DFT results

## amorphous Al$_{2}$O$_{3}$ with 7.2 OH/nm², reaction OH* + HCOOH → O2CH* + H2O, 1.11 nm² cell, gas at 10 Pa
transition-state theory on optB88-vdW//r²SCAN+rVV10 results
remark: r2SCAN+rVV10 missed its lab check on sticking probabilities; includes a surface proton's move; one patch of a glass that a learned potential made; the slab has a lower form; with estimated vibrations
k$_{B}$ T² d ln k/dT for the reaction from the adsorbed state at 250 °C: 0.25 eV
decadic logarithm of the rate coefficient in s⁻¹ for reaction out of the adsorbed state at 250 °C: 10.7

## O-vacancy defect in an a-Ga-Zn-O film composition of Ga:Zn = 2:1 (atomic), mean over sites, Fermi level at the conduction band minimum, against ½O2
HSE06 (relaxed in HSE06) results
remark: a learned potential made the glass; not checked against measurements
defect formation energy, q = +2: 4.85 eV
defect formation energy, q = 0: 3.83 eV

## amorphous InGaZnO4 (cooled at 3 K/ps), In atom (bonded to 6 O; 3.42 Å from the defect) at an O vacancy (charge 0; the missing O was bonded to 1 In, 1 Ga and 1 Zn; nearest metals Ga at 1.5 Å, Zn at 1.8 Å, In at 1.8 Å, In at 3.4 Å and Zn at 3.4 Å)
LAK on r²SCAN geometries results
remark: such values missed their lab check, which had only other elements; a learned potential made the glass
¹¹⁵In NQCC (C_Q): 341 MHz

## an extra In atom in porous organosilicate glass (SiCOH) with two methyl groups to three Si, mean over cells' lowest sites
HSE06 on r²SCAN geometries results
remark: not checked against measurements; the glass is a bond-switching model; inside a band
ε(2+/+) − E$_{v}$: -0.04 eV

## gaseous Mo(C4H6)(CO)3⁻, doublet, anion of: (butadiene)tricarbonylmolybdenum
ωB97X-D3(BJ) results
Mo Hirshfeld charge: 0.28 e
Hirshfeld charge on the butadiene ligand: -0.49 e
min. signed Hirshfeld charge on one CO ligand: -0.28 e
most positive Hirshfeld charge on a single CO ligand: -0.26 e
Hirshfeld N$_{α}$ − N$_{β}$ for the Mo atom: 0.31
Hirshfeld spin population on the butadiene ligand: 0.29

## heavily antimony-doped germanium (Fd-3m, 3.12% of sites substituted, 1.4×10²¹ cm⁻³), periodic array of neutral dopants, at the undoped r2SCAN lattice, no spin-orbit coupling, conduction band edge taken at L
HSE06 on r²SCAN geometries results
remark: not checked against measurements
ratio of doped to pristine band group velocity at the Fermi level, with supercell folding corrected for: 1
unfolded spectral weight at the Fermi level: 98 %
projection of the band onto Sb atoms at the Fermi surface: 7.0 %
pre-doping band weight on the replaced atom at E$_{F}$: 3.1 %

## a-InGaZnO (In:Ga:Zn = 1:3:6), Zn atom (bonded to 5 O at 1.98 to 2.35 Å), defect-free, quenched sample 3
LAK on r²SCAN geometries results
remark: such values missed their lab check; a learned potential made the glass
⁶⁷Zn NQCC (C_Q): 30.0 MHz

## clean Si(100)-p(2×2) with buckled dimers, surface Si atom (bonded to 3 Si, and to C of the adsorbate; 0.2 Å below the adsorbate-free surface's top heavy atom) beside reacted GaMe3 (split into C2H6Ga (on Si) and CH3 (on Si)), coverage 0.85 per nm²
r²SCAN on r²SCAN+rVV10 geometries results
remark: other products may be lower
initial-state Bader charge of Si (no core hole): 0.79 e
QTAIM charge of Si in the presence of the core hole, including the hole's charge: -0.63 e